* Cr2O2BrCl, two-dimensional (2D) nanosheet: MACE-MPA-0 (machine-learned potential) mixing enthalpy ΔH_mix with respect to CrOBr and CrOCl in the same 2D structure 0.044 meV/atom